## anti-rutile Ti2N(001) slab, thickness t = 9.1 Å
DFT-PBEsol results
electron work function: 2.63 eV

## body-centered cubic W(111) slab, thickness t = 4.6 Å
DFT (LDA) results
electron work function: 4.30 eV
experimental value: work function = 4.6 eV ((111) face, clean substrate before CO adsorption)

## orthorhombic PdSn(100) slab, thickness t = 12.3 Å
DFT-PBE results
electron work function: 4.32 eV

## Mg2Bi(010) slab (space group Amm2, no. 38), thickness t = 5.3 Å
PBEsol+D3 results
electron work function: 3.30 eV

## inverse Heusler Mn2RuSi(110) slab (space group F-43m, no. 216), thickness t = 8.1 Å
DFT-PBE results
remark: doubtful
electron work function: 4.46 eV

## TaGeSi(0001) slab (space group P3212, no. 153), thickness t = 8.9 Å
DFT-PBE results
electron work function: 4.46 eV

## Ti2Ni2GeSi(010) slab (space group P21/m, no. 11), thickness t = 5.5 Å
DFT (r2SCAN) results
electron work function: 4.59 eV

## TiTa3NbC5(010) slab (space group Imm2, no. 44), thickness t = 6.7 Å
DFT (LDA) results
electron work function: 3.70 eV

## HfTiSi2(010) slab (space group Pmc21, no. 26), thickness t = 15.4 Å
optB88-vdW results
electron work function: 4.17 eV

## Ti3NbCN3 (space group Cm), (010) surface, 4.5 Å film
WC results
electron work function: 3.33 eV

## SrPtIn2 (space group Cmcm), (001) surface, 16.0 Å film
DFT-PBEsol results
electron work function: 3.68 eV

## MnCrGe2(110) slab (space group Fm-3m, no. 225), thickness t = 4.1 Å
DFT (LDA) results
electron work function: 4.90 eV